Relaxed structures from a DFT study of these cases:
- tetrakis(dimethylamido)hafnium adsorbed on a full inhibitor layer of (dimethylamino)trimethylsilane (bound by SiMe3(NMe2) → SiC3H9* + C2H6N*; 1.1 per nm²) on Mo(110), with half a layer of O in threefold hollows (2×1)
- the reaction Hf(NMe2)4 → HfC6H18N3* + C2H6N* (Hf(NMe2)4 = tetrakis(dimethylamido)hafnium) at a full inhibitor layer of (dimethylamino)trimethylsilane (bound by SiMe3(NMe2) → SiC3H9* + C2H6N*; 1.1 per nm²) on Mo(110), with half a layer of O in threefold hollows (2×1)
- the reaction Hf(NMe2)4 → C8H23HfN4* + H* (by C-H scission, on the surface's metal atoms; Hf(NMe2)4 = tetrakis(dimethylamido)hafnium) at a full inhibitor layer of (dimethylamino)trimethylsilane (bound by SiMe3(NMe2) → SiC3H9* + C2H6N*; 1.1 per nm²) on Mo(110), with half a layer of O in threefold hollows (2×1)
- the reaction O-[C3H9Si]* + Hf(NMe2)4 → O-Hf(NMe2)3* + [C3H9Si]NMe2 (Hf(NMe2)4 = tetrakis(dimethylamido)hafnium) at a full inhibitor layer of (dimethylamino)trimethylsilane (bound by SiMe3(NMe2) → SiC3H9* + C2H6N*; 1.1 per nm²) on Mo(110), with half a layer of O in threefold hollows (2×1)
- tetrakis(dimethylamido)hafnium adsorbed on a full inhibitor layer of (dimethylamino)trimethylsilane (bound by SiMe3(NMe2) → SiC3H9* + C2H6N*; 1.1 per nm²), less one molecule per cell, on Mo(110), with half a layer of O in threefold hollows (2×1)

They can include metastable forms and reference structures, such as a clean host or a free molecule. Learned potentials proposed many of the starting structures, and made any amorphous part.

A slab (C18H54HfMo104N6O13Si2), relaxed in r2SCAN+rVV10 with the first 52 atoms held:
198
Lattice="13.7045 0 0 -5.4097 13.2607 0 0 0 30" pbc="T T F"
Mo 2.164 0.51 6
Mo 9.016 0.51 6
Mo -0.361 1.53 6
Mo 6.492 1.53 6
Mo 3.967 2.55 6
Mo 10.819 2.55 6
Mo 1.443 3.57 6
Mo 8.295 3.57 6
Mo -1.082 4.59 6
Mo 5.77 4.59 6
Mo 3.246 5.61 6
Mo 10.098 5.61 6
Mo 0.721 6.63 6
Mo 7.573 6.63 6
Mo -1.803 7.65 6
Mo 5.049 7.65 6
Mo 2.525 8.671 6
Mo 9.377 8.671 6
Mo 0 9.691 6
Mo 6.852 9.691 6
Mo -2.525 10.711 6
Mo 4.328 10.711 6
Mo 1.803 11.731 6
Mo 8.655 11.731 6
Mo -0.721 12.751 6
Mo 6.131 12.751 6
Mo 0 0 8.223
Mo 6.852 0 8.223
Mo 4.328 1.02 8.223
Mo 11.18 1.02 8.223
Mo 1.803 2.04 8.223
Mo 8.655 2.04 8.223
Mo -0.721 3.06 8.223
Mo 6.131 3.06 8.223
Mo 3.606 4.08 8.223
Mo 10.459 4.08 8.223
Mo 1.082 5.1 8.223
Mo 7.934 5.1 8.223
Mo -1.443 6.12 8.223
Mo 5.41 6.12 8.223
Mo 2.885 7.14 8.223
Mo 9.737 7.14 8.223
Mo 0.361 8.161 8.223
Mo 7.213 8.161 8.223
Mo -2.164 9.181 8.223
Mo 4.688 9.181 8.223
Mo 2.164 10.201 8.223
Mo 9.016 10.201 8.223
Mo -0.361 11.221 8.223
Mo 6.492 11.221 8.223
Mo -2.885 12.241 8.223
Mo 3.967 12.241 8.223
Mo 2.19 0.516 10.434
Mo -0.333 1.548 10.419
Mo 8.334 3.563 10.449
Mo 5.796 4.588 10.406
Mo 3.268 5.603 10.429
Mo 0.746 6.636 10.433
Mo -1.777 7.657 10.419
Mo 6.883 9.692 10.445
Mo 4.356 10.704 10.41
Mo 1.82 11.729 10.429
Mo -0.702 12.747 10.43
Mo 9.02 0.495 10.49
Mo 6.519 1.526 10.488
Mo 3.974 2.543 10.482
Mo 10.816 2.558 10.461
Mo 1.458 3.565 10.485
Mo -1.082 4.597 10.482
Mo 10.113 5.625 10.461
Mo 7.576 6.621 10.48
Mo 5.074 7.645 10.477
Mo 2.529 8.666 10.486
Mo 9.374 8.688 10.453
Mo 0.013 9.681 10.48
Mo -2.528 10.714 10.485
Mo 8.668 11.75 10.469
Mo 6.141 12.752 10.469
Mo 0.157 0.024 12.614
Mo 11.323 1.03 12.601
Mo 6.239 3.079 12.61
Mo 3.788 4.095 12.593
Mo 1.218 5.149 12.64
Mo -1.296 6.129 12.632
Mo 9.896 7.132 12.577
Mo 4.799 9.195 12.606
Mo 2.324 10.227 12.601
Mo -0.239 11.258 12.622
Mo 6.807 0.011 12.706
Mo 4.3 1.037 12.678
Mo 1.775 2.041 12.714
Mo -0.738 3.081 12.669
Mo 7.889 5.132 12.653
Mo 5.357 6.115 12.68
Mo 2.835 7.171 12.682
Mo 0.327 8.176 12.695
Mo -2.193 9.194 12.67
Mo 6.458 11.247 12.653
Mo -2.756 12.25 12.65
Mo 3.896 12.238 12.682
Mo 8.764 2.073 12.772
Mo 10.407 4.049 12.789
Mo 7.307 8.192 12.755
Mo 8.948 10.173 12.794
O 5.929 1.473 13.833
O 0.895 3.526 13.804
O -1.597 4.536 13.834
O 9.504 5.595 13.812
O 4.48 7.582 13.81
O -0.564 9.641 13.809
O -3.056 10.641 13.835
O 8.065 11.756 13.83
O 5.542 12.657 13.791
O 8.423 0.364 13.887
O 6.959 6.484 13.866
O 3.356 2.499 14.077
O 1.895 8.617 14.082
N 9.701 2.89 14.524
N 8.189 9.014 14.513
H 11.567 1.841 14.694
H 10.067 8.035 14.79
H 6.388 10.086 14.936
H 7.966 4.019 15.034
C 10.691 2.148 15.3
C 9.142 8.273 15.341
C 7.187 9.54 15.449
C 8.757 3.436 15.508
H 10.255 1.245 15.74
H 4.817 4.7 15.747
H 8.703 7.329 15.684
Si 3.539 2.56 15.768
H 5.899 3.297 15.776
Si 1.751 8.714 15.776
H 0.503 10.856 15.823
H 0.023 0.042 15.859
H 3.182 0.126 15.862
H 0.497 6.579 15.921
H -0.61 7.959 15.903
H 2.25 11.144 15.874
H 6.718 8.709 15.992
H 4.894 0.509 16.055
H 8.289 2.615 16.065
H 11.116 2.783 16.087
C 4.959 3.697 16.16
H 9.279 4.096 16.211
H 9.441 8.881 16.202
H -2.256 9.881 16.235
H 7.659 10.232 16.157
C 1.446 10.492 16.233
C 3.884 0.822 16.33
H 1.099 2.663 16.26
H 1.818 4.267 16.258
H 3.59 7.114 16.284
C 0.348 7.6 16.285
H 4.182 8.772 16.255
H 6.117 12.176 16.262
C 1.987 3.227 16.544
H -2.986 11.459 16.452
C 3.341 8.142 16.553
C 0.058 0.142 16.956
C -2.465 10.659 16.983
H 1.111 0.237 17.248
H -0.434 1.091 17.224
H 5.056 3.796 17.246
H 1.404 10.588 17.322
H -1.493 11.048 17.327
C 6.314 12.205 17.343
H 3.772 0.725 17.414
H 0.281 7.557 17.376
H 2.092 3.182 17.633
H 3.239 8.201 17.641
N 7.731 12.278 17.626
H 5.78 13.082 17.745
H 5.875 11.313 17.798
H -2.647 8.145 17.901
N -3.268 10.162 18.082
H 7.698 8.769 18.263
C -2.701 8.956 18.646
Hf 8.891 11.21 18.923
H -1.674 9.12 19.01
H 6.171 8.775 19.159
C 7.266 8.79 19.273
H -3.301 8.599 19.488
H 7.56 7.851 19.766
H -0.16 0.683 19.988
N 7.727 9.954 20.005
H 1.436 1.445 20.098
N -3.974 12.589 20.161
H 3.423 0.017 20.4
C 0.822 0.605 20.461
H -2.197 11.521 20.488
C -2.657 12.477 20.75
H 6.133 10.017 21.391
C 7.232 9.984 21.361
H 0.688 0.747 21.543
H -2.695 12.545 21.847
H 7.544 9.092 21.926
H 7.612 10.864 21.883

A slab (C18H54HfMo104N6O13Si2), relaxed in r2SCAN+rVV10 with the first 52 atoms held:
198
Lattice="13.7045 0 0 -5.4097 13.2607 0 0 0 30" pbc="T T F"
Mo 2.164 0.51 6
Mo 9.016 0.51 6
Mo -0.361 1.53 6
Mo 6.492 1.53 6
Mo 3.967 2.55 6
Mo 10.819 2.55 6
Mo 1.443 3.57 6
Mo 8.295 3.57 6
Mo -1.082 4.59 6
Mo 5.77 4.59 6
Mo 3.246 5.61 6
Mo 10.098 5.61 6
Mo 0.721 6.63 6
Mo 7.573 6.63 6
Mo -1.803 7.65 6
Mo 5.049 7.65 6
Mo 2.525 8.671 6
Mo 9.377 8.671 6
Mo 0 9.691 6
Mo 6.852 9.691 6
Mo -2.525 10.711 6
Mo 4.328 10.711 6
Mo 1.803 11.731 6
Mo 8.655 11.731 6
Mo -0.721 12.751 6
Mo 6.131 12.751 6
Mo 0 0 8.223
Mo 6.852 0 8.223
Mo 4.328 1.02 8.223
Mo 11.18 1.02 8.223
Mo 1.803 2.04 8.223
Mo 8.655 2.04 8.223
Mo -0.721 3.06 8.223
Mo 6.131 3.06 8.223
Mo 3.606 4.08 8.223
Mo 10.459 4.08 8.223
Mo 1.082 5.1 8.223
Mo 7.934 5.1 8.223
Mo -1.443 6.12 8.223
Mo 5.41 6.12 8.223
Mo 2.885 7.14 8.223
Mo 9.737 7.14 8.223
Mo 0.361 8.161 8.223
Mo 7.213 8.161 8.223
Mo -2.164 9.181 8.223
Mo 4.688 9.181 8.223
Mo 2.164 10.201 8.223
Mo 9.016 10.201 8.223
Mo -0.361 11.221 8.223
Mo 6.492 11.221 8.223
Mo -2.885 12.241 8.223
Mo 3.967 12.241 8.223
Mo 2.19 0.516 10.434
Mo -0.333 1.548 10.419
Mo 5.796 4.588 10.406
Mo 3.268 5.603 10.43
Mo 0.746 6.637 10.433
Mo -1.777 7.657 10.42
Mo 6.884 9.692 10.446
Mo 4.356 10.704 10.41
Mo 1.82 11.728 10.43
Mo -0.702 12.746 10.431
Mo 9.021 0.495 10.489
Mo 6.519 1.526 10.488
Mo 3.974 2.543 10.482
Mo 10.817 2.558 10.46
Mo 1.458 3.566 10.486
Mo 8.334 3.563 10.45
Mo -1.081 4.597 10.482
Mo 10.113 5.626 10.461
Mo 7.576 6.622 10.481
Mo 5.075 7.645 10.477
Mo 2.529 8.666 10.486
Mo 9.374 8.69 10.453
Mo 0.013 9.682 10.481
Mo -2.528 10.714 10.487
Mo 8.669 11.751 10.471
Mo 6.141 12.753 10.469
Mo 0.16 0.022 12.616
Mo 11.321 1.034 12.599
Mo 6.238 3.081 12.61
Mo 3.788 4.094 12.593
Mo 1.217 5.151 12.641
Mo -1.294 6.127 12.633
Mo 9.896 7.134 12.576
Mo 4.801 9.197 12.606
Mo 2.325 10.226 12.603
Mo -0.237 11.258 12.623
Mo 6.808 0.012 12.705
Mo 4.302 1.038 12.676
Mo 1.774 2.039 12.713
Mo -0.737 3.08 12.67
Mo 7.89 5.133 12.652
Mo 5.358 6.115 12.68
Mo 2.838 7.171 12.681
Mo 0.328 8.174 12.697
Mo -2.191 9.194 12.672
Mo 6.46 11.249 12.652
Mo -2.755 12.25 12.652
Mo 3.896 12.239 12.681
Mo 8.763 2.073 12.771
Mo 10.406 4.049 12.788
Mo 7.308 8.193 12.755
Mo 8.949 10.175 12.795
O 5.931 1.475 13.832
O 0.896 3.528 13.803
O -1.598 4.535 13.834
O 9.504 5.596 13.81
O 4.483 7.584 13.808
O -0.561 9.641 13.81
O -3.054 10.641 13.838
O 8.064 11.759 13.836
O 5.542 12.66 13.786
O 8.422 0.364 13.886
O 6.959 6.484 13.866
O 3.353 2.493 14.077
O 1.898 8.611 14.082
N 9.692 2.894 14.523
N 8.196 9.009 14.511
H 11.555 1.842 14.697
H 10.078 8.034 14.772
H 6.393 10.071 14.944
H 7.958 4.027 15.031
C 10.675 2.143 15.299
C 9.151 8.257 15.327
C 8.747 3.442 15.506
C 7.197 9.529 15.453
H 10.232 1.237 15.724
H 4.807 4.676 15.746
H 8.716 7.306 15.654
Si 3.528 2.54 15.77
H 5.89 3.275 15.8
Si 1.762 8.697 15.777
H 3.108 0.119 15.914
H 0.496 6.567 15.939
H -0.604 7.952 15.889
H 0.521 10.842 15.853
H 2.269 11.125 15.854
H 4.841 0.451 15.992
H 6.74 8.699 16.005
H 0.233 0.145 16.085
H 8.278 2.621 16.061
H 11.093 2.768 16.098
H 6.238 12.362 16.094
C 4.946 3.677 16.171
H 9.271 4.1 16.21
H 9.45 8.85 16.199
H 7.666 10.227 16.157
C 1.475 10.477 16.238
C 3.86 0.798 16.323
H 1.089 2.629 16.257
H 1.797 4.238 16.261
H 3.592 7.08 16.257
C 0.349 7.595 16.286
H 4.192 8.735 16.283
H -2.197 9.783 16.367
H -3.027 11.33 16.389
C 1.973 3.199 16.545
C 3.344 8.101 16.552
C -2.496 10.616 17.022
C 0.151 0.118 17.185
C 6.303 12.296 17.189
H 5.031 3.789 17.257
H 1.466 10.579 17.328
H 3.815 0.721 17.414
H 0.272 7.568 17.377
H -1.571 11.09 17.384
H -0.297 1.069 17.514
H 5.761 11.404 17.512
H 1.172 0.089 17.589
H 2.076 3.152 17.634
H 3.232 8.128 17.641
N 7.676 12.241 17.641
H 5.784 13.176 17.602
N -3.338 10.173 18.111
H 8.241 7.907 18.207
H -2.57 8.203 18.22
H 6.481 7.757 18.325
C 7.387 8.066 18.87
C -2.732 9.088 18.856
Hf 8.634 10.942 18.863
H -1.756 9.371 19.28
N 7.313 9.449 19.286
H 7.494 7.385 19.729
H -3.374 8.773 19.689
H 5.23 9.463 19.657
C 6.184 9.686 20.161
H 12.884 0.145 20.284
H 6.152 10.733 20.479
N -4.683 12.016 20.561
C 8.257 13.161 21.006
H 0.598 0.791 21.125
H 6.228 9.066 21.069
H -3.038 10.841 21.14
C -3.616 11.702 21.486
H -2.914 12.543 21.599
H 7.774 12.979 21.979
H -3.999 11.464 22.49

A slab (C18H54HfMo104N6O13Si2), relaxed in r2SCAN+rVV10 with the first 52 atoms held:
198
Lattice="13.7045 0 0 -5.4097 13.2607 0 0 0 30" pbc="T T F"
Mo 2.164 0.51 6
Mo 9.016 0.51 6
Mo -0.361 1.53 6
Mo 6.492 1.53 6
Mo 3.967 2.55 6
Mo 10.819 2.55 6
Mo 1.443 3.57 6
Mo 8.295 3.57 6
Mo -1.082 4.59 6
Mo 5.77 4.59 6
Mo 3.246 5.61 6
Mo 10.098 5.61 6
Mo 0.721 6.63 6
Mo 7.573 6.63 6
Mo -1.803 7.65 6
Mo 5.049 7.65 6
Mo 2.525 8.671 6
Mo 9.377 8.671 6
Mo 0 9.691 6
Mo 6.852 9.691 6
Mo -2.525 10.711 6
Mo 4.328 10.711 6
Mo 1.803 11.731 6
Mo 8.655 11.731 6
Mo -0.721 12.751 6
Mo 6.131 12.751 6
Mo 0 0 8.223
Mo 6.852 0 8.223
Mo 4.328 1.02 8.223
Mo 11.18 1.02 8.223
Mo 1.803 2.04 8.223
Mo 8.655 2.04 8.223
Mo -0.721 3.06 8.223
Mo 6.131 3.06 8.223
Mo 3.606 4.08 8.223
Mo 10.459 4.08 8.223
Mo 1.082 5.1 8.223
Mo 7.934 5.1 8.223
Mo -1.443 6.12 8.223
Mo 5.41 6.12 8.223
Mo 2.885 7.14 8.223
Mo 9.737 7.14 8.223
Mo 0.361 8.161 8.223
Mo 7.213 8.161 8.223
Mo -2.164 9.181 8.223
Mo 4.688 9.181 8.223
Mo 2.164 10.201 8.223
Mo 9.016 10.201 8.223
Mo -0.361 11.221 8.223
Mo 6.492 11.221 8.223
Mo -2.885 12.241 8.223
Mo 3.967 12.241 8.223
Mo 2.196 0.505 10.408
Mo -0.334 1.537 10.408
Mo 3.976 2.578 10.441
Mo 5.796 4.589 10.402
Mo 0.722 6.611 10.406
Mo -1.771 7.65 10.425
Mo 9.375 8.685 10.45
Mo 4.352 10.689 10.434
Mo 1.823 11.726 10.438
Mo 9.028 0.498 10.474
Mo 6.528 1.54 10.477
Mo 10.82 2.566 10.459
Mo 1.442 3.549 10.478
Mo 8.336 3.576 10.456
Mo -1.07 4.584 10.505
Mo 3.221 5.607 10.459
Mo 10.123 5.624 10.47
Mo 7.585 6.626 10.488
Mo 5.09 7.634 10.466
Mo 2.536 8.672 10.477
Mo 0.016 9.688 10.464
Mo 6.872 9.69 10.452
Mo -2.516 10.709 10.509
Mo 8.671 11.75 10.45
Mo -0.714 12.767 10.471
Mo 6.141 12.753 10.465
Mo 3.722 4.114 12.54
Mo 2.84 7.159 12.535
Mo 0.194 0.018 12.585
Mo 6.896 0.043 12.645
Mo 4.304 1.015 12.635
Mo 11.318 1.05 12.599
Mo 1.837 2.052 12.635
Mo 6.148 3.078 12.624
Mo 7.89 5.156 12.649
Mo -1.254 6.108 12.647
Mo 5.395 6.124 12.641
Mo 9.906 7.154 12.56
Mo 0.348 8.17 12.64
Mo 2.204 10.26 12.607
Mo 6.493 11.271 12.635
Mo 8.773 2.121 12.739
Mo -0.74 3.023 12.67
Mo -2.17 9.191 12.675
Mo 4.787 9.23 12.69
Mo -0.139 11.244 12.669
Mo -2.816 12.261 12.678
Mo 3.951 12.267 12.667
Mo 10.436 4.056 12.841
Mo 7.258 8.252 12.784
Mo 8.979 10.175 12.767
Mo 1.161 5.202 12.866
O 5.921 1.47 13.796
O 9.515 5.631 13.798
O 4.382 7.506 13.774
O -0.484 9.548 13.848
O -3.057 10.6 13.845
O 8.095 11.75 13.797
O 5.583 12.687 13.791
O 8.441 0.403 13.869
O 6.953 6.528 13.863
O 0.884 3.263 13.965
O -1.498 4.461 13.971
O -1.265 12.63 14.088
O 3.57 10.254 14.233
N 9.5 2.995 14.535
N 8.225 9.091 14.515
H 10.056 8.008 14.681
H 3.046 3.887 14.811
H 0.602 0.964 14.897
H 11.258 1.844 14.868
H 7.745 4.175 14.904
N 1.617 5.47 14.981
H 3.748 5.537 15.033
H -1.588 6.642 15.126
H 2.326 7.477 15.114
H 6.508 10.23 15.077
C 2.923 4.869 15.309
C 9.2 8.336 15.292
C 10.379 2.228 15.403
C 8.509 3.599 15.434
H 0.593 7.262 15.437
C 7.399 9.78 15.517
H 12.836 0.213 15.553
C 1.58 6.81 15.567
H 1.331 12.382 15.633
H 4.158 2.056 15.716
H 8.742 7.448 15.738
H 0.947 10.119 15.686
C 0.006 0.83 15.81
H 9.848 1.381 15.849
Si -1.118 12.881 15.762
H 2.514 1.411 15.882
Hf 0.004 4.083 15.945
H 10.599 6.227 15.923
H 5.095 8.253 15.896
Si 3.468 10.176 15.92
H 7.992 2.807 15.99
H 7.976 10.575 16.002
H 6.425 0.785 16.08
H 9.001 4.274 16.145
C -2.044 6.433 16.103
H 9.639 8.966 16.075
H 3.605 12.632 16.14
C 3.554 1.271 16.177
H 10.77 2.877 16.193
C 0.679 13.02 16.229
H 7.076 9.06 16.271
H -1.548 10.51 16.275
H 5.203 11.911 16.293
N -0.373 2.094 16.381
H 3.003 4.65 16.382
H -3.036 11.447 16.367
H 0.622 0.228 16.501
C 1.688 9.943 16.468
H 1.804 6.767 16.636
C 4.451 8.741 16.625
C -1.97 11.462 16.606
C 4.151 11.785 16.56
H -1.966 7.37 16.68
N -1.386 5.348 16.787
H 1.533 8.931 16.841
H 3.777 7.976 17.015
H 3.616 1.407 17.26
H 1.466 10.623 17.292
H 0.819 12.753 17.28
H 11.765 1.128 17.424
H 5.067 9.091 17.457
C 12.608 1.809 17.612
H -1.853 11.538 17.691
H 4.065 11.82 17.65
N 1.03 4.214 17.753
H 1.601 2.199 17.882
H 12.21 2.713 18.07
H 10.725 4.924 18.124
C -1.929 5.257 18.13
H 0.551 6.216 18.198
H -0.447 1.316 18.352
C 1.749 3.139 18.406
H 2.834 3.336 18.453
C 1.178 5.405 18.566
H 2.223 5.76 18.601
H -1.911 6.237 18.631
H -1.351 4.565 18.741
H 1.412 3.016 19.448
H 0.891 5.203 19.611

A slab (C18H54HfMo104N6O13Si2), relaxed in r2SCAN+rVV10 with the first 52 atoms held:
198
Lattice="13.7045 0 0 -5.4097 13.2607 0 0 0 30" pbc="T T F"
Mo 2.164 0.51 6
Mo 9.016 0.51 6
Mo -0.361 1.53 6
Mo 6.492 1.53 6
Mo 3.967 2.55 6
Mo 10.819 2.55 6
Mo 1.443 3.57 6
Mo 8.295 3.57 6
Mo -1.082 4.59 6
Mo 5.77 4.59 6
Mo 3.246 5.61 6
Mo 10.098 5.61 6
Mo 0.721 6.63 6
Mo 7.573 6.63 6
Mo -1.803 7.65 6
Mo 5.049 7.65 6
Mo 2.525 8.671 6
Mo 9.377 8.671 6
Mo 0 9.691 6
Mo 6.852 9.691 6
Mo -2.525 10.711 6
Mo 4.328 10.711 6
Mo 1.803 11.731 6
Mo 8.655 11.731 6
Mo -0.721 12.751 6
Mo 6.131 12.751 6
Mo 0 0 8.223
Mo 6.852 0 8.223
Mo 4.328 1.02 8.223
Mo 11.18 1.02 8.223
Mo 1.803 2.04 8.223
Mo 8.655 2.04 8.223
Mo -0.721 3.06 8.223
Mo 6.131 3.06 8.223
Mo 3.606 4.08 8.223
Mo 10.459 4.08 8.223
Mo 1.082 5.1 8.223
Mo 7.934 5.1 8.223
Mo -1.443 6.12 8.223
Mo 5.41 6.12 8.223
Mo 2.885 7.14 8.223
Mo 9.737 7.14 8.223
Mo 0.361 8.161 8.223
Mo 7.213 8.161 8.223
Mo -2.164 9.181 8.223
Mo 4.688 9.181 8.223
Mo 2.164 10.201 8.223
Mo 9.016 10.201 8.223
Mo -0.361 11.221 8.223
Mo 6.492 11.221 8.223
Mo -2.885 12.241 8.223
Mo 3.967 12.241 8.223
Mo 2.19 0.511 10.418
Mo -0.327 1.538 10.426
Mo 3.973 2.57 10.433
Mo 8.337 3.574 10.449
Mo 5.799 4.592 10.394
Mo 0.743 6.624 10.415
Mo -1.773 7.642 10.425
Mo 9.378 8.686 10.446
Mo 6.877 9.695 10.449
Mo 4.351 10.693 10.427
Mo 1.826 11.732 10.441
Mo 9.031 0.498 10.457
Mo 6.528 1.538 10.475
Mo 10.825 2.564 10.464
Mo 1.439 3.548 10.484
Mo -1.071 4.582 10.506
Mo 3.23 5.623 10.457
Mo 10.123 5.618 10.472
Mo 7.587 6.627 10.48
Mo 5.081 7.64 10.472
Mo 2.54 8.687 10.466
Mo 0.012 9.686 10.463
Mo -2.521 10.709 10.508
Mo 8.67 11.752 10.457
Mo -0.719 12.764 10.474
Mo 6.14 12.755 10.469
Mo 3.734 4.104 12.498
Mo 0.206 0.024 12.606
Mo 6.889 0.032 12.638
Mo 4.299 1.022 12.628
Mo 11.311 1.04 12.604
Mo 6.152 3.074 12.616
Mo 7.897 5.152 12.637
Mo 5.411 6.134 12.639
Mo 9.91 7.146 12.559
Mo 0.347 8.167 12.623
Mo 2.209 10.253 12.576
Mo 6.505 11.272 12.63
Mo 1.825 2.095 12.682
Mo 8.765 2.1 12.721
Mo -0.739 3.034 12.697
Mo -1.259 6.068 12.659
Mo 2.851 7.117 12.652
Mo -2.182 9.186 12.672
Mo 4.787 9.211 12.67
Mo -0.14 11.229 12.674
Mo -2.821 12.271 12.688
Mo 3.956 12.254 12.681
Mo 1.151 5.158 12.759
Mo 7.275 8.245 12.76
Mo 8.98 10.177 12.774
Mo 10.418 4.031 12.854
O 5.912 1.469 13.79
O 9.514 5.624 13.794
O 4.466 7.541 13.802
O -0.518 9.535 13.835
O -3.056 10.606 13.849
O 8.09 11.746 13.812
O 5.592 12.685 13.798
O 8.419 0.383 13.876
O 6.971 6.523 13.851
O -1.567 4.412 14.03
O 0.835 3.41 14.091
O -1.266 12.65 14.099
O 3.606 10.43 14.176
N 2.141 6.054 14.428
N 9.39 3.007 14.535
N 8.219 9.066 14.505
H 3.796 4.671 14.577
H 10.06 8.007 14.715
H 7.64 4.225 14.832
H 11.056 1.761 14.946
H 0.7 7.547 14.891
H 6.458 10.169 15.001
H 0.313 0.82 15.062
C 3.115 5.286 15.205
H -2.056 6.331 15.236
C 9.185 8.323 15.305
H 3.797 2.157 15.377
C 8.375 3.634 15.387
C 1.319 6.789 15.382
C 10.213 2.24 15.451
C 7.3 9.663 15.481
H 0.933 10.953 15.583
H 2.239 1.383 15.719
H 8.724 7.427 15.734
H 1.295 13.055 15.704
H 7.18 13.242 15.675
H 3.79 5.955 15.752
Si 3.351 10.393 15.85
Si -1.232 13.026 15.753
H 9.625 1.459 15.941
H 7.818 2.854 15.921
Hf -0.289 3.725 15.937
H 2.618 4.604 15.905
H 0.611 6.145 15.926
C 13.43 0.624 15.968
C 3.298 1.387 15.974
H 4.485 8.162 15.96
H 1.131 9.274 16.018
H 8.848 4.303 16.117
H 1.95 7.285 16.127
H 6.895 8.871 16.117
H 9.59 8.957 16.105
H 7.824 10.398 16.104
H 3.553 12.832 16.133
H 10.626 2.909 16.214
C 1.524 10.272 16.192
C -2.253 6.211 16.302
H -3.11 11.533 16.33
H 5.118 12.048 16.325
C 5.91 0.086 16.389
H 10.364 6.106 16.416
H -1.578 10.669 16.381
H 6.019 1.161 16.545
N -0.722 1.857 16.572
C -2.064 11.615 16.633
C 4.053 11.96 16.554
H 0.368 0.046 16.652
C 4.186 8.932 16.672
H -1.958 7.149 16.802
N -1.542 5.084 16.857
H 3.395 1.68 17.021
H 5.068 9.252 17.228
H 1.346 10.522 17.243
H 0.667 12.839 17.341
H 3.495 8.485 17.393
N 1.014 3.979 17.547
H 11.405 0.871 17.564
H 3.929 11.969 17.641
H -2.018 11.754 17.717
C 12.238 1.555 17.78
H 1.375 1.93 17.905
H 0.716 6.048 17.879
H 2.389 5.505 18.113
H 11.823 2.453 18.234
C 1.33 5.222 18.231
C -1.798 5.049 18.287
C 1.56 2.902 18.354
H 12.88 1.06 18.524
H 2.645 3.013 18.502
H 10.853 4.802 18.495
H -1.167 4.315 18.787
H -1.606 6.028 18.751
H 1.152 5.122 19.312
H 1.11 2.908 19.361
